crystal  space group  case  method  result  expt.
InGaAl2N4  P3m1, No. 156  -1% biaxial strain in the (11-20) plane  GGA-PBEsol  lattice parameter a 3.204 Å; unit cell dimension c 20.92 Å; mass density 5.213 g/cm3; mean NN distance 1.918 Å; shortest In–neighbor distance in the first coordination shell 2.060 Å; maximum first-shell In–neighbour separation r_max 2.162 Å  -
NaAgMnF6  P42nm  -  PBE+U  lattice parameter a 5.096 Å; unit cell dimension c 10.16 Å  -
ordered Zr0.5Ti0.5O2  I-4m2, No. 119  +2% biaxial strain in the (001) plane  GGA-PBE  lattice parameter a 3.998 Å; unit cell dimension c 10.01 Å; mass density 4.215 g/cm3; mean NN distance 2.006 Å; shortest Zr–neighbor distance in the first coordination shell 2.069 Å; maximum first-shell Zr–neighbour separation r_max 2.161 Å  unstrained Zr0.5Ti0.5O2 (orthorhombic, Pbcn): density = 5.15 g/cm³ (theoretical density from unit cell)
YGaAl2N4  P3m1, No. 156  -1% uniaxial strain along [0001]  GGA-PBE  lattice parameter a 3.303 Å; unit cell dimension c 10.70 Å; mass density 4.413 g/cm3; mean NN distance 1.953 Å; shortest Y–neighbor distance in the first coordination shell 2.128 Å; maximum first-shell Y–neighbour separation r_max 2.336 Å  -
Rh5B4  P6_3/mmc, No. 194  at 6 GPa  GGA-PBEsol  lattice parameter a 3.303 Å; unit cell dimension c 19.93 Å; mass density 9.840 g/cm3; mean NN distance 2.110 Å; shortest B–neighbor distance in the first coordination shell 2.060 Å; maximum first-shell B–neighbour separation r_max 2.264 Å  Rh5B4 (hexagonal, P63/mmc) at ambient pressure: a = 3.306, c = 20.394 Å, density = 9.6 g/cm³ (theoretical density from lattice)
GaAlO3  R3c, No. 161  -  GGA-PBE  lattice parameter a 4.939 Å; unit cell dimension c 13.35 Å; mass density 5.112 g/cm3; mean NN distance 1.902 Å; shortest O–neighbor distance in the first coordination shell 1.894 Å; maximum first-shell O–neighbour separation r_max 2.118 Å  -
hafnium diselenide  -  two-dimensional (2D) nanosheet  GGA-PBEsol  lattice parameter a 3.708 Å; mean NN distance 2.654 Å; vertical distance between the top and bottom atoms 3.139 Å; shortest Hf–neighbor distance in the first coordination shell 2.654 Å; maximum first-shell Hf–neighbour separation r_max 2.654 Å  -
ordered Ta0.375Nb0.625N  P3m1, No. 156  +0.5% uniaxial strain along [0001]  r²SCAN  lattice parameter a 2.946 Å; unit cell dimension c 23.17 Å; mass density 10.68 g/cm3; mean NN distance 2.230 Å; shortest N–neighbor distance in the first coordination shell 2.226 Å; maximum first-shell N–neighbour separation r_max 2.242 Å  -
Na2MnGeS4  I-42m, No. 121  -  GGA-PBEsol  lattice parameter a 7.126 Å; unit cell dimension c 6.212 Å; mass density 3.178 g/cm3; mean NN distance 2.453 Å; shortest S–neighbor distance in the first coordination shell 2.242 Å; maximum first-shell S–neighbour separation r_max 2.422 Å  -
nickel diarsenide  C2/c, No. 15  +2% uniaxial strain along [001]  GGA-PBEsol  lattice parameter a 6.562 Å; lattice parameter b 5.898 Å; unit cell dimension c 6.053 Å; mass density 6.708 g/cm3; mean NN distance 2.293 Å; shortest As–neighbor distance in the first coordination shell 2.293 Å  unstrained NiAs2 (marcasite, Pnnm): density = 7.09 g/cm³ (from X-ray cell)
InGa5As5Sb  P3m1, No. 156  -  r²SCAN  lattice parameter a 4.102 Å; unit cell dimension c 20.37 Å; mass density 5.369 g/cm3; mean NN distance 2.488 Å; shortest In–neighbor distance in the first coordination shell 2.577 Å; maximum first-shell In–neighbour separation r_max 2.647 Å  -
ordered Ga0.5Al1.5O3  Cm, No. 8  -  GGA-PBE  lattice parameter a 12.10 Å; lattice parameter b 2.984 Å; unit cell dimension c 5.722 Å; mass density 4.083 g/cm3; mean NN distance 1.812 Å; conventional unit-cell parameter β 103.7 degrees  -